Simulation summary

With DFT-LDA, we obtain for a two-dimensional crystal of MoSe₂ a calculated E_g^dir of 1.634 eV.